| Compound | Symmetry | System | Theory | Cleavage energy [J/m2] |
|---|---|---|---|---|
| YLuCl₆ | C2 | ultrathin sheet, 3 layers | PET-MAD-S 1.6+D3(BJ) (machine-learned potential) | 0.2 |
| GeSb₂Se₄ | R3m | ultrathin sheet, 1 layer | LDA | 0.4 |